Simulation summary

PET-MAD-S 1.6 (machine-learned potential) gives Al<sub>2</sub>SnN (aluminum tin nitride) (space group P6<sub>3</sub>/mmc) (remark: doubtful: it relaxed to a cell whose proportions differ from the given one's by over 8%) a lowest q = 0 optical phonon frequency ν<sub>opt</sub> (minus sign if imaginary) of 27.43 cm-1.

r2SCAN+D3(BJ) gives C13H9NSe (space group P212121) a lowest q = 0 optical phonon frequency ν<sub>opt</sub> (minus sign if imaginary) of 19.53 cm-1.

PBEsol gives MnNi2Co3 (space group C2/m) a lowest q = 0 optical phonon frequency ν<sub>opt</sub> (minus sign if imaginary) of 172.2 cm-1.

HSE12s gives the Ru-Pt-Al compound RuPt<sub>3</sub>Al<sub>4</sub> (space group P4/mmm) a lowest q = 0 optical phonon frequency ν<sub>opt</sub> (minus sign if imaginary) of -35.53 cm-1.

PET-MAD-S 1.6 (machine-learned potential) gives Al5CuSe6S2 (space group R3m) a lowest q = 0 optical phonon frequency ν<sub>opt</sub> (minus sign if imaginary) of 88.62 cm-1.

PBEsol gives the Hf-Pd-Ni-Ga compound HfPdNiGa (space group F-43m) a lowest q = 0 optical phonon frequency ν<sub>opt</sub> (minus sign if imaginary) of 95.31 cm-1.

PET-OMat-S (machine-learned potential) gives the Mn-Fe-Pt-Ni compound Mn<sub>2</sub>FePtNi<sub>8</sub> (space group Cm) a lowest q = 0 optical phonon frequency ν<sub>opt</sub> (minus sign if imaginary) of 103.4 cm-1.

rVV10 gives C6H8Br2N2Ni (space group P2/c) a lowest q = 0 optical phonon frequency ν<sub>opt</sub> (minus sign if imaginary) of 18.03 cm-1.

PET-MAD-S 1.6 (machine-learned potential) predicts that Ba<sub>2</sub>CaF<sub>6</sub> (barium calcium fluoride) (space group I4/mmm) has a lowest q = 0 optical phonon frequency ν<sub>opt</sub> (minus sign if imaginary) of -38.11 cm-1.

MACE-MPA-0 (machine-learned potential) predicts that the Li-Hf-Rh-Sn compound LiHfRhSn (space group F-43m) has a lowest q = 0 optical phonon frequency ν<sub>opt</sub> (minus sign if imaginary) of 154.8 cm-1.

rVV10 gives ordered SnTe<sub>0.25</sub>S<sub>1.75</sub> (space group P3m1) (biaxially strained by +3% in the (0001) plane) a lowest q = 0 optical phonon frequency ν<sub>opt</sub> (minus sign if imaginary) of 60.65 cm-1.

MACE-MPA-0 (machine-learned potential) predicts that RhCu2 (space group Cmcm) has a lowest q = 0 optical phonon frequency ν<sub>opt</sub> (minus sign if imaginary) of 94.37 cm-1.

SevenNet-l3i5+D3(BJ) (machine-learned potential) gives CsNiIrCl<sub>6</sub> (cesium nickel iridium chloride) (space group P312) a lowest q = 0 optical phonon frequency ν<sub>opt</sub> (minus sign if imaginary) of 39.21 cm-1.

PET-MAD-S 1.6 (machine-learned potential) gives SrIn<sub>2</sub>S<sub>4</sub> (strontium indium sulfide) (space group I422) a lowest q = 0 optical phonon frequency ν<sub>opt</sub> (minus sign if imaginary) of 55.43 cm-1.

PET-OMat-S+D3(BJ) (machine-learned potential) gives rhombohedral As (biaxially strained by +2.4% in the (0001) plane) a lowest q = 0 optical phonon frequency ν<sub>opt</sub> (minus sign if imaginary) of 160.6 cm-1.

PET-OMAD-S (machine-learned potential) gives ordered AlSe<sub>0.2</sub>S<sub>0.8</sub> (space group Immm) a lowest q = 0 optical phonon frequency ν<sub>opt</sub> (minus sign if imaginary) of 84.59 cm-1.

HSE06 predicts that Pt<sub>5</sub>CuSi (platinum copper silicide) (space group P4/mmm) has a lowest q = 0 optical phonon frequency ν<sub>opt</sub> (minus sign if imaginary) of 51.78 cm-1.

HSE06 predicts that the Pd-Sn compound PdSn<sub>6</sub> (space group P4/mmm) has a lowest q = 0 optical phonon frequency ν<sub>opt</sub> (minus sign if imaginary) of -28.62 cm-1.

MACE-MPA-0 (machine-learned potential) predicts that Cr2NiB2 (space group Immm) has a lowest q = 0 optical phonon frequency ν<sub>opt</sub> (minus sign if imaginary) of 172.8 cm-1.

optB88-vdW predicts that the Li-Nb-Rh-Al compound LiNbRhAl (space group F-43m) has a lowest q = 0 optical phonon frequency ν<sub>opt</sub> (minus sign if imaginary) of 204.1 cm-1.

PBEsol gives the Fe-In compound Fe<sub>2</sub>In<sub>3</sub> (space group P-3m1) a lowest q = 0 optical phonon frequency ν<sub>opt</sub> (minus sign if imaginary) of 84.73 cm-1.

rVV10 gives C<sub>5</sub>FeO<sub>5</sub> (space group C2/c) a lowest q = 0 optical phonon frequency ν<sub>opt</sub> (minus sign if imaginary) of 33.73 cm-1.

PBEsol predicts that Sr<sub>2</sub>Lu<sub>2</sub>O<sub>5</sub> (strontium lutetium oxide) (space group P4/mmm) has a lowest q = 0 optical phonon frequency ν<sub>opt</sub> (minus sign if imaginary) of -84.35 cm-1, an average electronic part of the relative permittivity of 4.254, a directionally averaged long-wavelength refractive index of 2.063 and a Δn (n<sub>e</sub> − n<sub>o</sub>) of 0.015.

PBEsol gives TiGe (titanium germanide) (space group Cmmm) (in the TiSi lattice) a lowest q = 0 optical phonon frequency ν<sub>opt</sub> (minus sign if imaginary) of 123.7 cm-1.